At the harmonic transition-state theory on r²SCAN+rVV10//rev-vdW-DF2 level, ligand dissociation Cu(CH3NC(CH3)NCH2)* → Cu* + CH3NC(CH3)NCH2* on the Al-terminated (001) face of θ-CuAl2 (remark: the same calculation in rev-vdW-DF2 missed its lab check on barriers; the surface itself rearranges; no saddle, as the path falls straight to the products) shows a 300 °C reverse rate constant per site at unit coverages, log10(k/s⁻¹) of 6.1.